Simulation summary

## H-elimination step cyclo[CCHCH$_2$CHCHCH]* → cyclo[CCHCHCHCHCH]* + H* on an Co(0001) slab
rev-vdW-DF2 results
C-H bond length in the transition state (breaking bond): 1.41 Å
ν‡ (magnitude of the imaginary frequency, fixed slab): 807 cm⁻¹
net Bader charge of the adsorbate at the transition state: -0.88 e
ΔZPE‡ (forward): -0.17 eV

## CH$_3$N(C)CH$_2$CNCH$_2$* + O* → CH$_3$N(C)CH$_2$CNCH* + OH* on Ni(111)
rev-vdW-DF2 results
C-H bond length in the transition state (breaking bond): 1.42 Å
d(H–O) at the transition state for the incipient bond: 1.30 Å
ν‡ (magnitude of the imaginary frequency, fixed slab): 1558 cm⁻¹
net Bader charge of the adsorbate at the transition state: -1.49 e
ΔZPE‡ (forward): -0.17 eV

## the reaction CH3CHCHC(CH3)O* → CH3CCHC(CH3)O* + H* on Al/Ir-terminated IrAl(110)
rev-vdW-DF2 results
C-H bond length in the transition state (breaking bond): 1.61 Å
ν‡ (magnitude of the imaginary frequency, fixed slab): 841 cm⁻¹
net Bader charge of the adsorbate at the transition state: -1.06 e
ΔZPE‡ (forward): -0.18 eV

## the reaction HCO* → CO* + H* on Mo(321)
rev-vdW-DF2 results
C-H bond length in the transition state (breaking bond): 1.51 Å
ν‡ (magnitude of the imaginary frequency, fixed slab): 812 cm⁻¹
net Bader charge of the adsorbate at the transition state: -1.33 e
ΔZPE‡ (forward): -0.17 eV

## Cp(ads) → cyclo[CCHCHCHCH](ads) + H(ads) on the Si-terminated (10$\bar{1}$2) surface of TaSi$_2$
rev-vdW-DF2 results
C-H bond length in the transition state (breaking bond): 1.53 Å
ν‡ (magnitude of the imaginary frequency, fixed slab): 1000 cm⁻¹
net Bader charge of the adsorbate at the transition state: -1.00 e
ΔZPE‡ (forward): -0.16 eV

## dissociation of cyclo[CH$_2$CH$_2$CH$_2$CH$_2$CH$_2$]* into cyclo[CH$_2$CH$_2$CH$_2$CH$_2$CH]* and H* on the Si-terminated PtSi(011) surface (axes b < a < c)
rev-vdW-DF2 results
C-H bond length in the transition state (breaking bond): 1.49 Å
ν‡ (magnitude of the imaginary frequency, fixed slab): 1136 cm⁻¹
net Bader charge of the adsorbate at the transition state: -0.26 e
ΔZPE‡ (forward): -0.15 eV

## CH$_3$NCH* decomposition to CH$_3$NC* + H* over Mo/N-terminated β-Mo$_2$N(001)
rev-vdW-DF2 results
C-H bond length in the transition state (breaking bond): 1.54 Å
ν‡ (magnitude of the imaginary frequency, fixed slab): 752 cm⁻¹
net Bader charge of the adsorbate at the transition state: -1.12 e
ΔZPE‡ (forward): -0.12 eV

## dissociation of adsorbed CH$_3$N(CH$_3$)CH$_2$CHNCH$_3$ into CH$_3$N(CH$_3$)CH$_2$CNCH$_3$* and H* on Si-terminated CoSi$_2$(111)
rev-vdW-DF2 results
C-H bond length in the transition state (breaking bond): 1.57 Å
ν‡ (magnitude of the imaginary frequency, fixed slab): 803 cm⁻¹
net Bader charge of the adsorbate at the transition state: -1.21 e
ΔZPE‡ (forward): -0.13 eV

## the reaction CH3C(CH2)N* → CH2C(CH2)N* + H* on Si-terminated NiSi2(111)
rev-vdW-DF2 results
C-H bond length in the transition state (breaking bond): 1.71 Å
ν‡ (magnitude of the imaginary frequency, fixed slab): 822 cm⁻¹
net Bader charge of the adsorbate at the transition state: -1.92 e
ΔZPE‡ (forward): -0.17 eV

## the reaction CH3N(CH3)CH2CH2NCH3* → CH3N(CH3)CH2CH2NCH2* + H* on Ni/Si-terminated NiSi(111)
rev-vdW-DF2 results
C-H bond length in the transition state (breaking bond): 1.74 Å
ν‡ (magnitude of the imaginary frequency, fixed slab): 591 cm⁻¹
net Bader charge of the adsorbate at the transition state: -0.87 e
ΔZPE‡ (forward): -0.15 eV

## conversion of cyclo[CH$_2$CH$_2$CHCHCH] to cyclopentadiene and atomic hydrogen (all species adsorbed) on the hafnium/nitrogen-terminated (100) plane of HfN
rev-vdW-DF2 results
remark: the program warned about an electronic state
C-H bond length in the transition state (breaking bond): 1.87 Å
ν‡ (magnitude of the imaginary frequency, fixed slab): 489 cm⁻¹
net Bader charge of the adsorbate at the transition state: -0.76 e
ΔZPE‡ (forward): -0.16 eV

## CH$_3$CHCH$_2$_ads → CH$_3$CHCH_ads + H_ads on silicon-terminated tetragonal MoSi$_2$(112)
rev-vdW-DF2 results
remark: the surface itself rearranges
C-H bond length in the transition state (breaking bond): 1.78 Å
ν‡ (magnitude of the imaginary frequency, fixed slab): 667 cm⁻¹
net Bader charge of the adsorbate at the transition state: -1.68 e
ΔZPE‡ (forward): -0.18 eV

## CH$_2$CHCH$_2$* dissociation to CH$_2$CCH$_2$* + H* at the (0001) surface of ruthenium
rev-vdW-DF2 results
C-H bond length in the transition state (breaking bond): 1.62 Å
ν‡ (magnitude of the imaginary frequency, fixed slab): 803 cm⁻¹
net Bader charge of the adsorbate at the transition state: -0.43 e
ΔZPE‡ (forward): -0.09 eV

## CH$_2$C(C)O* + O* → CHC(C)O* + OH* on Rh(211)
rev-vdW-DF2 results
C-H bond length in the transition state (breaking bond): 1.51 Å
d(H–O) at the transition state for the incipient bond: 1.16 Å
ν‡ (magnitude of the imaginary frequency, fixed slab): 1147 cm⁻¹
net Bader charge of the adsorbate at the transition state: -1.30 e
ΔZPE‡ (forward): -0.17 eV

## reaction Ir(Me-amd)* → Ir(CH3NC(CH3)NCH2)* + H* on Ir(111), Me-amd: N,N'-dimethylacetamidinate
rev-vdW-DF2 results
C-H bond length in the transition state (breaking bond): 1.43 Å
ν‡ (magnitude of the imaginary frequency, fixed slab): 701 cm⁻¹
net Bader charge of the adsorbate at the transition state: -0.04 e
ΔZPE‡ (forward): -0.12 eV

## reaction Cu(hfac)(vtms)* → Cu(CF3C(O)CC(CF3)O)(vtms)* + H* on Al-terminated θ-CuAl2(001), hfac: hexafluoroacetylacetonate, vtms: vinyltrimethylsilane, SiC5H12
rev-vdW-DF2 results
remark: it probably has a faster way to split
C-H bond length in the transition state (breaking bond): 1.68 Å
ν‡ (magnitude of the imaginary frequency, fixed slab): 672 cm⁻¹
ΔZPE‡ (forward): -0.23 eV

## CH$_2$CHCH_ads → CHCHCH_ads + H_ads on silicon-terminated tetragonal WSi$_2$(112)
rev-vdW-DF2 results
C-H bond length in the transition state (breaking bond): 1.65 Å
ν‡ (magnitude of the imaginary frequency, fixed slab): 828 cm⁻¹
net Bader charge of the adsorbate at the transition state: -1.69 e
ΔZPE‡ (forward): -0.15 eV

## dissociation of adsorbed CH$_3$CH into adsorbed CH$_2$CH and adsorbed H on the Ru/Si-terminated (110) surface of CsCl-type RuSi
rev-vdW-DF2 results
C-H bond length in the transition state (breaking bond): 1.68 Å
ν‡ (magnitude of the imaginary frequency, fixed slab): 670 cm⁻¹
net Bader charge of the adsorbate at the transition state: -0.89 e
ΔZPE‡ (forward): -0.11 eV

## H-elimination step cyclo[CH$_2$CH$_2$CHCHCH$_2$CHCHCH]* → cyclo[CH$_2$CHCHCH$_2$CHCHCHCH]* + H* on an Cu(111) slab
rev-vdW-DF2 results
C-H bond length in the transition state (breaking bond): 1.59 Å
ν‡ (magnitude of the imaginary frequency, fixed slab): 932 cm⁻¹
net Bader charge of the adsorbate at the transition state: -0.33 e
ΔZPE‡ (forward): -0.19 eV

## the reaction CH2CHC* → CHCHC* + H* on Si-terminated TiSi(210) (axes b < c < a)
rev-vdW-DF2 results
C-H bond length in the transition state (breaking bond): 1.48 Å
ν‡ (magnitude of the imaginary frequency, fixed slab): 863 cm⁻¹
net Bader charge of the adsorbate at the transition state: -2.19 e
ΔZPE‡ (forward): -0.14 eV

## reaction Co(iPr-dad)2* → Co(CH3CH(CH3)NCHCNCH(CH3)CH3)(iPr-dad)* + H* on Co/Si-terminated CoSi(100) precovered with 20.5 Co per nm², 1.56 nm² cell, iPr-dad: 1,4-diisopropyl-1,4-diazabutadiene
rev-vdW-DF2 results
remark: a structure isn't fully relaxed
C-H bond length in the transition state (breaking bond): 1.52 Å
ν‡ (magnitude of the imaginary frequency, fixed slab): 789 cm⁻¹
net Bader charge of the adsorbate at the transition state: -1.01 e
ΔZPE‡ (forward): -0.10 eV

## cyclo[CH$_2$CH$_2$CH$_2$CH$_2$CHCH]* → cyclo[CH$_2$CH$_2$CH$_2$CHCHCH]* + H* on N/Ti-terminated TiN(100)
rev-vdW-DF2 results
C-H bond length in the transition state (breaking bond): 1.50 Å
ν‡ (magnitude of the imaginary frequency, fixed slab): 1029 cm⁻¹
net Bader charge of the adsorbate at the transition state: -0.17 e
ΔZPE‡ (forward): -0.16 eV